{"formula": "RuRh2Al3", "sg": "P4/mmm, no. 123", "case": "point defect Pb_{Al} (8-fold site), 1 out of 12", "xc": "LDA", "remark": "doubtful: it includes the strain energy of another functional's geometry", "substitution energy [eV]": 3.42}